First-principles data

Compound	Case	Functional	Si-H Wiberg bond order (bond to the leaving group)	Intrinsic atomic orbital charge on the central Si [e]	Intrinsic atomic orbital charge on the leaving H [e]	Si-F Wiberg bond order (forming bond)
first transition state in the aqueous cleavage of the Si-H bond of SiH3-H by HF2⁻ with NH4⁺	3 further explicit waters, etchant at 1 mol/L, its parts already together, associative path; at this point: Si-F forms and 2 H transfers	ωB97M-V/SMD//B3LYP-D4	0.94	0.65	-0.17	0.18
first transition state in the aqueous oxidation of the Si-H bond of Si(GeH3)3-H (a cluster model of SiGe) by H2O2 with F⁻	3 further explicit waters, etchant at 1 mol/L, its parts already together, multistep oxidation; at this point: Si-F forms	ωB97M-V/SMD//B3LYP-D4	0.93	0.34	-0.13	0.17